Calculated properties

When an O atom (bonded to 1 In, 2 Ga and 1 Zn; 3.41 Å from the defect) at interstitial H (charge +1; as a hydroxyl; nearest metals Zn at 2.5 Å, In at 2.7 Å, Zn at 2.7 Å, In at 2.8 Å and Ga at 3.1 Å) in amorphous mixed oxide of indium, gallium and zinc in the atomic proportions 2:3:1 is calculated with HSE06 on r2SCAN geometries (remark: such values missed their lab check; a learned potential made the glass; includes a lasting rearrangement of the glass), the quadrupole coupling C_Q of ¹⁷O is -3.07 MHz.
When an O atom (bonded to 2 Ga and 1 Zn at 1.83 to 1.92 Å) in amorphous gallium zinc oxide with an atomic Ga:Zn ratio of 2:1 (defect-free, quenched sample 4) is calculated with r2SCAN with semicore states (remark: such values missed their lab check; a learned potential made the glass), the quadrupole coupling C_Q of ¹⁷O is 3.08 MHz.
We ran LAK on r2SCAN geometries on an O atom (bonded to 2 In and 1 Zn; 1.56 Å from the defect) at an O vacancy holding two H (charge +2; as one H on metal and a hydroxyl; the missing O was bonded to 2 In and 2 Zn; nearest metals In at 2.1 Å, In at 2.1 Å, Zn at 2.2 Å, Zn at 2.5 Å and Ga at 3.4 Å) in amorphous InGaZnO4 (cooled at 3 K/ps) (remark: such values missed their lab check; a learned potential made the glass) and found that its quadrupole coupling C_Q of ¹⁷O is 3.78 MHz.
We ran LAK on r2SCAN geometries on an O atom (bonded to 1 Ga and 2 Zn at 1.82 to 1.96 Å) in amorphous Ga-Zn oxide (Ga:Zn = 1:1) (defect-free, quenched sample 4) (remark: such values missed their lab check; a learned potential made the glass) and found that its quadrupole coupling C_Q of ¹⁷O is 4.61 MHz.
We ran LAK on r2SCAN geometries on an O atom (bonded to 3 In and 1 Zn; 1.92 Å from the defect) at an O vacancy (charge +2; the missing O was bonded to 4 In; nearest metals In at 1.8 Å, In at 2.4 Å, In at 2.9 Å, In at 3.0 Å and Zn at 3.2 Å) in amorphous indium zinc oxide with an atomic In:Zn ratio of 5:1 (remark: such values missed their lab check; a learned potential made the glass) and found that its quadrupole coupling C_Q of ¹⁷O is 3.03 MHz.
When an O atom (of a hydroxyl; neighbours Zn at 1.99 Å (which has 4 O), Zn at 2.07 Å (4 O), In at 2.17 Å (5 O); H at 1.022 Å; 1.02 Å from the defect) at interstitial H (charge +1; as a hydroxyl; nearest metals Zn at 2.4 Å, Zn at 2.5 Å, Zn at 2.5 Å, Zn at 2.6 Å and In at 2.7 Å) in amorphous indium zinc oxide with an atomic In:Zn ratio of 1:5 is calculated with LAK on r2SCAN geometries (remark: such values missed their lab check; a learned potential made the glass), the quadrupole coupling C_Q of ¹⁷O is -3.58 MHz and the field-gradient asymmetry η is 0.47.
We ran r2SCAN with semicore states on an O atom (bonded to 4 In at 2.12 to 2.30 Å) (the lower in coupling of 2 such) in amorphous mixed oxide of indium, gallium and zinc in the atomic proportions 10:1:1 (defect-free, quenched sample 7) (remark: such values missed their lab check; a learned potential made the glass) and found that its quadrupole coupling C_Q of ¹⁷O is -2.71 MHz.
When an O atom (bonded to 1 In and 3 Zn at 1.95 to 2.14 Å) in amorphous mixed oxide of indium, gallium and zinc in the atomic proportions 5:1:6 (defect-free, quenched sample 5) is calculated with r2SCAN with semicore states (remark: such values missed their lab check; a learned potential made the glass), the quadrupole coupling C_Q of ¹⁷O is -1.89 MHz.
We ran r2SCAN on an O atom (bonded to 2 In and 2 Ga; 3.95 Å from the defect) at interstitial H (charge -1; as a hydroxyl; nearest metals Ga at 2.4 Å, In at 2.6 Å, Ga at 2.7 Å, Ga at 2.8 Å and Ga at 3.1 Å) in amorphous In-Ga oxide (In:Ga = 1:2) (remark: such values missed their lab check; a learned potential made the glass; metals trap two of the electrons, and in HSE06 such forms are almost never as stable as charge +1; includes a lasting rearrangement of the glass) and found that its quadrupole coupling C_Q of ¹⁷O is -1.53 MHz and its field-gradient asymmetry η is 0.88.
We ran HSE06 on r2SCAN geometries on an O atom (bonded to 3 Ga; 3.32 Å from the defect) at interstitial H (charge -1; as H on metal; nearest metals Ga at 1.5 Å, Ga at 2.5 Å, Ga at 2.8 Å, Ga at 3.2 Å and Ga at 3.4 Å) in a-Ga$_{2}$O$_{3}$ (remark: such values missed their lab check; a learned potential made the glass; usually not the lowest form at this charge) and found that its quadrupole coupling C_Q of ¹⁷O is 6.12 MHz.
When an O atom (bonded to 3 In at 2.02 to 2.13 Å) in amorphous indium zinc oxide with an atomic In:Zn ratio of 2:1 (defect-free, quenched sample 7) is calculated with LAK on r2SCAN geometries (remark: such values missed their lab check; a learned potential made the glass), the quadrupole coupling C_Q of ¹⁷O is 3.80 MHz.
When an O atom (bonded to 3 In and 1 Zn; 3.68 Å from the defect) at an O vacancy holding one H (charge -1; as H on metal; the missing O was bonded to 3 In and 1 Zn; nearest metals In at 2.0 Å, In at 2.0 Å, Zn at 2.3 Å, In at 2.5 Å and In at 3.7 Å) in amorphous In-Ga-Zn oxide (In:Ga:Zn = 5:1:3) is calculated with r2SCAN (remark: such values missed their lab check; a learned potential made the glass; it may ionize in a larger cell; metals trap two of the electrons, and in HSE06 such forms are almost never as stable as charge +1), the quadrupole coupling C_Q of ¹⁷O is 1.49 MHz and the field-gradient asymmetry η is 0.52.
We ran r2SCAN on an O atom (bonded to 1 In and 2 Zn; 2.87 Å from the defect) at an O vacancy holding two H (charge 0; as two H on metals; the missing O was bonded to 3 In and 1 Zn; nearest metals In at 2.2 Å, Zn at 2.2 Å, In at 2.3 Å, In at 2.5 Å and Ga at 3.2 Å) in amorphous mixed oxide of indium, gallium and zinc in the atomic proportions 4:1:1 (remark: such values missed their lab check; a learned potential made the glass) and found that its quadrupole coupling C_Q of ¹⁷O is 4.45 MHz and its field-gradient asymmetry η is 0.42.
We ran HSE06 on r2SCAN geometries on an O atom (bonded to 2 In and 2 Zn; 2.76 Å from the defect) at interstitial H (charge +1; as a hydroxyl; nearest metals Zn at 2.3 Å, Ga at 2.5 Å, Ga at 2.6 Å, Zn at 2.7 Å and Ga at 3.1 Å) in amorphous In-Ga-Zn oxide (In:Ga:Zn = 1:3:6) (remark: such values missed their lab check; a learned potential made the glass) and found that its quadrupole coupling C_Q of ¹⁷O is -2.89 MHz.
We ran r2SCAN on an O atom (bonded to 2 In and 2 Zn; 3.92 Å from the defect) at interstitial H (charge -1; as H on metal; nearest metals Zn at 1.6 Å, In at 2.0 Å, Zn at 2.7 Å, Zn at 2.8 Å and Zn at 3.1 Å) in amorphous mixed oxide of indium, gallium and zinc in the atomic proportions 4:2:3 (remark: such values missed their lab check; a learned potential made the glass; usually not the lowest form at this charge; includes a lasting rearrangement of the glass) and found that its quadrupole coupling C_Q of ¹⁷O is -2.32 MHz and its field-gradient asymmetry η is 0.21.
When an O atom (bonded to 3 Ga at 1.80 to 2.00 Å) in amorphous indium gallium oxide with an atomic In:Ga ratio of 1:5 (defect-free, quenched sample 7) is calculated with r2SCAN with semicore states (remark: such values missed their lab check; a learned potential made the glass), the quadrupole coupling C_Q of ¹⁷O is 5.34 MHz.
When an O atom (bonded to 2 Ga and 1 Zn; 3.02 Å from the defect) at an O vacancy holding one H (charge +1; as H on metal; the missing O was bonded to 1 In and 2 Ga; nearest metals Ga at 2.1 Å, In at 2.5 Å, Ga at 2.6 Å, Ga at 3.2 Å and Ga at 3.4 Å) in amorphous mixed oxide of indium, gallium and zinc in the atomic proportions 1:4:1 is calculated with r2SCAN (remark: such values missed their lab check; a learned potential made the glass), the quadrupole coupling C_Q of ¹⁷O is 4.71 MHz and the field-gradient asymmetry η is 0.62.
When an O atom (bonded to 1 In and 2 Zn; 2.94 Å from the defect) at interstitial H (charge +1; as a hydroxyl; nearest metals Zn at 2.2 Å, In at 2.5 Å, In at 2.7 Å, Zn at 2.8 Å and Zn at 2.9 Å) in amorphous In-Zn oxide (In:Zn = 1:2) is calculated with LAK on r2SCAN geometries (remark: such values missed their lab check; a learned potential made the glass), the quadrupole coupling C_Q of ¹⁷O is 3.61 MHz.
When an O atom (bonded to 4 Zn; 2.96 Å from the defect) at an O vacancy (charge 0; the missing O was bonded to 1 Ga and 3 Zn; nearest metals Zn at 1.6 Å, Zn at 1.7 Å, Ga at 1.8 Å, Zn at 2.3 Å and Zn at 3.5 Å) in amorphous Ga-Zn oxide (Ga:Zn = 1:2) is calculated with LAK on r2SCAN geometries (remark: such values missed their lab check; a learned potential made the glass), the quadrupole coupling C_Q of ¹⁷O is -1.37 MHz.
We ran HSE06 on r2SCAN geometries on an O atom (bonded to 3 Ga; 2.51 Å from the defect) at an O vacancy (charge +2; the missing O was bonded to 3 Ga; nearest metals Ga at 2.2 Å, Ga at 2.3 Å, Ga at 2.4 Å, Ga at 2.9 Å and Ga at 3.3 Å) in amorphous Ga-Zn oxide (Ga:Zn = 5:1) (remark: such values missed their lab check; a learned potential made the glass) and found that its quadrupole coupling C_Q of ¹⁷O is 6.60 MHz.
We ran HSE06 on r2SCAN geometries on an O atom (bonded to 1 In and 2 Ga; to 3 In and 1 Ga without the defect; 2.72 Å from the defect) at an O vacancy holding one H (charge -1; as H on metal; the missing O was bonded to 2 In and 2 Ga; nearest metals Ga at 1.6 Å, Ga at 1.7 Å, In at 2.5 Å, In at 2.9 Å and In at 3.5 Å) in amorphous In-Ga-Zn oxide (In:Ga:Zn = 3:2:1) (remark: such values missed their lab check; a learned potential made the glass; metals trap two of the electrons, and in HSE06 such forms are almost never as stable as charge +1; includes a lasting rearrangement of the glass) and found that its quadrupole coupling C_Q of ¹⁷O is 4.40 MHz.
We ran r2SCAN on an O atom (bonded to 2 In and 2 Ga; 3.26 Å from the defect) at an O vacancy holding one H (charge -1; as H on metal; the missing O was bonded to 1 In and 3 Zn; nearest metals Zn at 2.0 Å, Zn at 2.2 Å, In at 2.2 Å, Zn at 2.4 Å and Zn at 3.2 Å) in amorphous In-Ga-Zn oxide (In:Ga:Zn = 2:1:3) (remark: such values missed their lab check; a learned potential made the glass; it may ionize in a larger cell; metals trap two of the electrons, and in HSE06 such forms are almost never as stable as charge +1) and found that its quadrupole coupling C_Q of ¹⁷O is 3.07 MHz and its field-gradient asymmetry η is 0.42.
When an O atom (bonded to 1 Ga and 2 Zn; 3.20 Å from the defect) at interstitial H (charge -1; as a hydroxyl; nearest metals Zn at 2.5 Å, Zn at 2.6 Å, Zn at 2.6 Å, Zn at 2.6 Å and In at 2.7 Å) in amorphous In-Ga-Zn oxide (In:Ga:Zn = 1:1:2) is calculated with LAK on r2SCAN geometries (remark: such values missed their lab check; a learned potential made the glass; it may ionize in a larger cell; metals trap two of the electrons, and in HSE06 such forms are almost never as stable as charge +1; includes a lasting rearrangement of the glass), the quadrupole coupling C_Q of ¹⁷O is -3.89 MHz.
When an O atom (bonded to 2 In and 1 Ga; 3.63 Å from the defect) at an O vacancy holding two H (charge 0; as two H on metals; the missing O was bonded to 1 In and 2 Ga; nearest metals Ga at 1.9 Å, Ga at 2.0 Å, In at 2.5 Å, In at 3.1 Å and In at 3.3 Å) in amorphous indium gallium oxide with an atomic In:Ga ratio of 2:1 is calculated with HSE06 on r2SCAN geometries (remark: such values missed their lab check; a learned potential made the glass), the quadrupole coupling C_Q of ¹⁷O is 6.12 MHz.